When the gas-phase reaction GaCl2(O2CH) → GaHCl2 + CO2 is calculated with transition-state theory on ωB97M-V//PBE0-D3(BJ) (remark: not checked against measurements), the base-10 logarithm of the high-pressure limiting rate constant (in s⁻¹) at 200 °C is -4.8, the base-10 logarithm of the high-pressure limiting rate constant (in s⁻¹) at 300 °C is -1.6 and the base-10 logarithm of the high-pressure limiting rate constant (in s⁻¹) at 400 °C is 0.7.